First-principles data

Compound & Symmetry & Case & Method & Remark & Result \\
\hline
sulvanite-type TaCu$_3$S$_4$ & - & - & PET-MAD-S 1.6 (machine-learned potential) & - & average volume per atom 20.8 Å³/atom \\
Ga$_2$Al$_2$SiO$_8$ & C2/m & - & DFT-PBE & - & directional harmonic mean hole mass ⟨1/m$_h$*⟩⁻¹ 3.986 m_0 \\
As2Sb2SeTe5 & - & sheet & DFT-PBE & doubtful & ionization potential (IP) 4.58 eV \\
Ag$_6$AsPO$_8$ & P23 & - & DFT-PBEsol & - & a 6.044 angstrom; mass density 6.626 g/cm³; mean NN distance 1.900 angstrom; smallest first-neighbour distance of phosphorus 1.565 angstrom; longest center-to-vertex distance in the P coordination polyhedron 1.565 angstrom \\
TaZr$_2$HfS$_8$ & P2/m & at the lattice parameters of HfZr$_2$TaSe$_8$ & optB88-vdW & - & DOS within ~0.4 eV of E$_F$ 0.304 states/eV per atom \\
NaCrZn3Si & C2/m & - & DFT-PBE & - & formation energy per atom 0.18 eV/atom \\
CuCoSbAs & P3m1 & - & DFT-PBE & - & average volume per atom 17.1 Å³/atom \\
ilmenite SnMgO$_3$ & - & - & DFT (r2SCAN) & - & conduction-band effective mass 0.33 m_0 \\
Au$_2$Na & Fd-3m & - & DFT-PBEsol & - & lowest Γ-point phonon frequency excluding acoustic modes (imaginary reported as negative) 59.81 1/cm \\
BiScAlN3 & P3m1 & - & PET-MAD-S 1.6 (machine-learned potential) & - & lowest Γ-point phonon frequency excluding acoustic modes (imaginary reported as negative) 61.47 1/cm \\
ordered Ta$_{0.5}$Nb$_{0.5}$MoAs$_2$ & Pm & -3.6% biaxial strain parallel to (001), zero out-of-plane strain & DFT-PBE & - & calculated VBM–CBM gap 0.00 eV \\
AlAgS$_2$ & R3m & - & PBE+D3(BJ) & - & formation energy per atom -0.82 eV/atom \\